Calculated properties

trigonal TiMoCN in P-3m1 / PET-MAD-S 1.6 (machine-learned potential) / enthalpy of formation: -0.83 eV/atom
monoclinic SrGe2Br5Cl in Cm / AM05 (remark: doubtful: it includes the strain energy of another functional's geometry) / enthalpy of formation: -1.13 eV/atom
MgHg2SSe2 in Cmc21 / rev-vdW-DF2 (remark: doubtful: it includes the strain energy of another functional's geometry) / enthalpy of formation: -0.54 eV/atom
monoclinic Zr2VTiSi4 in Pm / MACE-MPA-0 (machine-learned potential) / enthalpy of formation: -0.72 eV/atom
monoclinic Y2CoGa3 in Cm / DFT-HSE06 / enthalpy of formation: -0.51 eV/atom
Cd5ZnS5Se in P3m1 / DFT-r2SCAN / enthalpy of formation: -0.83 eV/atom
monoclinic Pb3SnS4 in C2/m / AM05 / enthalpy of formation: -0.47 eV/atom
monoclinic InGe2 in C2/m / DFT-HSE06 (remark: doubtful) / enthalpy of formation: 0.31 eV/atom
MnTlSn in I4mm / DFT (LDA) / enthalpy of formation: 0.39 eV/atom
Ti3N in R-3c / DFT-r2SCAN / enthalpy of formation: -1.08 eV/atom
rhombohedral Al4BP5 in R3m / DFT-PBEsol / enthalpy of formation: -0.38 eV/atom
monoclinic Cd2Si2BiAs3 in C2 / DFT-HSE06 / enthalpy of formation: -0.08 eV/atom
cubic ordered RbCl0.25Br0.75 in Pm-3m / r2SCAN+SOC / enthalpy of formation: -2.11 eV/atom
In5PSb4 in I-4 / r2SCAN+rVV10 / enthalpy of formation: -0.22 eV/atom
tetragonal CaI2 in P42/mnm / WC / enthalpy of formation: -1.79 eV/atom [lab value: CaI2 (P-3m1): formation enthalpy = -536.8 kJ/mol, or -1.855 eV/atom (298.15 K)]
tetragonal SrAg2Si2 in I4/mmm / WC / enthalpy of formation: -0.39 eV/atom
orthorhombic ordered Cs0.2K0.8Cl in Immm / DFT (LDA) (remark: doubtful: it includes the strain energy of another functional's geometry) / enthalpy of formation: -2.09 eV/atom
trigonal ordered MgSe0.5Te0.5 in P3m1 / LAK / enthalpy of formation: -1.17 eV/atom
monoclinic Ba3IrO6 in C2/m / DFT-r2SCAN (remark: not the ground state) / enthalpy of formation: -2.22 eV/atom
trigonal ZrPdTe4 in P-3m1 / rSCAN / enthalpy of formation: -0.67 eV/atom
tetragonal Rh2InSn in P4/mmm / LAK / enthalpy of formation: -0.38 eV/atom
tetragonal PtRuNi2Si2 in P4mm / SCAN (remark: doubtful: it includes the strain energy of another functional's geometry) / enthalpy of formation: -0.61 eV/atom
cubic TaMnIrAl in F-43m / DFT-PBEsol / enthalpy of formation: -0.58 eV/atom
orthorhombic MoAlO4 in Cmmm / DFT-PBEsol / enthalpy of formation: -2.43 eV/atom